Calculated properties

In6S7 (space group P21/m), temperature: 800
functional: PET-MAD, by classical dynamics at 300 K
linear thermal expansion coefficient at room temperature from molecular dynamics with a universal interatomic potential: 14.3 10⁻⁶/K

PbY2O2 (space group No. 139), temperature: 1200
functional: PET-MAD, by classical dynamics at 300 K
linear thermal expansion coefficient at room temperature from molecular dynamics with a universal interatomic potential: 11.8 10⁻⁶/K